[DFT (r2SCAN)] BaSi2P2 in P42mc, no. 105, at 300 K: κph ∥ a = 3.3 W m-1 K-1, κph ∥ b = 3.3 W m-1 K-1, c-axis lattice thermal conductivity = 3.5 W m-1 K-1
[r2SCAN + SOC] Al5P3S3 in Pmm2, no. 25, free carriers (electrons): Seebeck coefficient S at T = 900 K and doping concentration 1e+18 cm⁻³ = -622 μV K⁻¹, Seebeck coefficient S at T = 900 K and doping concentration 1e+19 cm⁻³ = -424 μV K⁻¹, Seebeck coefficient S at T = 900 K and doping concentration 1e+20 cm⁻³ = -236 μV K⁻¹, Seebeck coefficient S at T = 900 K and doping concentration 1e+21 cm⁻³ = -84 μV K⁻¹